HSE run on 4H-silicon carbide, B–vacancy defect pair (B_Si–V_C), 4H polytype, charge 0, spin 1/2, on the hexagonal site of C and the quasi-cubic site of Si, about Cs symmetry, nucleus: C with 4 Si at 1.88 Å, 1.88 Å from the atom with the most spin, mean of 2 alike finished: principal ¹³C hyperfine value (smallest in size) = 8.96 MHz, principal ¹³C hyperfine value (middle in size) = 9.19 MHz, principal ¹³C hyperfine value (largest in size) = 19.4 MHz, core-polarization part of the isotropic ¹³C hyperfine coupling = -2.67 MHz
HSE06 on r2SCAN+rVV10 geometries run on 180° polarization domain wall on the (010) plane of orthorhombic Hf0.5Zr0.5O2 (space group No. 29, Pca2_1), with the tetragonal pattern reversed and the polar layers shifted by half a cell, cations ordered in planes that alternate along c, at -2% biaxial strain across the polar axis (remark: not checked against measurements) finished: wall energy = 330.1 mJ/m², barrier for the whole wall to move one step (with oxygen staying in its cation tetrahedron) = 269.5 mJ/m²